DFT results

a free-standing (0001) film of 6 cation layers cut from wurtzite (P63mc) GaN, 2×2 cell, with 4 × (OH⁻ added on the positive face and H⁺ added on the negative face) per 35 Å² cell; r2SCAN+rVV10 (remark: not checked against measurements; the relaxation didn't fully converge; unsure, as the film's gap is nearly or fully closed in r2SCAN+rVV10; sensitive to the arrangement of H); difference in vacuum energy level, positively poled face minus negatively poled face 2.38 eV
indium zinc oxide (amorphous, 1 In per 5 Zn), In atom (bonded to 5 O at 2.09 to 2.21 Å), sample 4, generated by quenching, no defect introduced; r2SCAN with semicore states (remark: such values missed their lab check, which had only other elements; a learned potential made the glass); ¹¹⁵In NQCC (C_Q) -176 MHz